First-principles data

We ran PBEsol on SrAg2Bi2 in P4/nmm and found that its formation energy from the elements is -0.35 eV atom⁻¹.
When YScInN3 in Pmmn is calculated with SCAN+rVV10 (remark: doubtful: it includes the strain energy of another functional's geometry), the formation energy from the elements is -1.40 eV atom⁻¹.
We ran HSE06 on Ag2CuAl2 in R-3m (remark: doubtful: it includes the strain energy of another functional's geometry) and found that its formation energy from the elements is -0.05 eV atom⁻¹.
When Mg2AgAuIn2Te6 in P1 is calculated with LDA (remark: doubtful: it includes the strain energy of another functional's geometry), the formation energy from the elements is -0.35 eV atom⁻¹.
We ran r2SCAN+SOC on Ag3Au5Sn in Imm2 and found that its formation energy from the elements is -0.04 eV atom⁻¹.
We ran AM05 on CsCaAt3 in Cmcm (remark: doubtful: it includes the strain energy of another functional's geometry) and found that its formation energy from the elements is -1.57 eV atom⁻¹.
We ran HSE06 on La3Ga2Ge4 in C2/m (remark: doubtful: it includes the strain energy of another functional's geometry) and found that its formation energy from the elements is -0.79 eV atom⁻¹.
We ran LDA on Bi2AsSe in R-3m (remark: doubtful: it includes the strain energy of another functional's geometry) and found that its formation energy from the elements is -0.06 eV atom⁻¹.
When Sc2NiAl in P4/mmm is calculated with HSE06 (remark: doubtful: it includes the strain energy of another functional's geometry), the formation energy from the elements is -0.51 eV atom⁻¹.
We ran LDA on manganese mononitride in I4/m (remark: doubtful: it includes the strain energy of another functional's geometry) and found that its formation energy from the elements is -0.66 eV atom⁻¹.
When Ag2TeI6 in P-31m is calculated with r2SCAN (remark: doubtful: it includes the strain energy of another functional's geometry), the formation energy from the elements is -0.37 eV atom⁻¹.
We ran PBEsol on RbKCu2H4 in F-43m and found that its formation energy from the elements is -0.12 eV atom⁻¹.
When NbMo2Se4Te2 in Cm is calculated with HSE06+D3(BJ) (remark: doubtful: it includes the strain energy of another functional's geometry), the formation energy from the elements is -0.62 eV atom⁻¹.
Measurements on Mg2SiO4 (forsterite, Pnma) find a formation enthalpy of -2173 kJ/mol, or -3.2174 eV/atom (298.15 K). When magnesium orthosilicate in P-3m1 is calculated with LDA, the formation energy from the elements is -3.16 eV atom⁻¹.
When IrPt3 in Pm-3m is calculated with r2SCAN+D3(BJ), the formation energy from the elements is 0.09 eV atom⁻¹.
We ran SCAN+rVV10 on Cd3Zn2Se2Te3 in Imm2 (remark: doubtful: it includes the strain energy of another functional's geometry) and found that its formation energy from the elements is -0.51 eV atom⁻¹.
We ran r2SCAN on Pd2CuAl3 in P4/mmm and found that its formation energy from the elements is -0.69 eV atom⁻¹.
We ran r2SCAN+rVV10 on Sn3Se3S in P21/m and found that its formation energy from the elements is -0.46 eV atom⁻¹.
We ran r2SCAN on Ag5Te2Se in C2/c and found that its formation energy from the elements is -0.03 eV atom⁻¹.
When BaSr3Hf2Se8 in Pm is calculated with r2SCAN, the formation energy from the elements is -1.93 eV atom⁻¹.
When Ba4CuAgO8 in Cmmm is calculated with MACE-MPA-0 (machine-learned potential), the formation energy from the elements is -1.77 eV atom⁻¹.
When FrNa2Li2CuP2 in C2/m is calculated with HSE06, the formation energy from the elements is -0.42 eV atom⁻¹.
When MnRhCoGa in F-43m is calculated with HSE06 (remark: doubtful: it includes the strain energy of another functional's geometry), the formation energy from the elements is -0.51 eV atom⁻¹.
When La5Si2O12 in C2/m is calculated with MACE-MPA-0 (machine-learned potential), the formation energy from the elements is -3.28 eV atom⁻¹.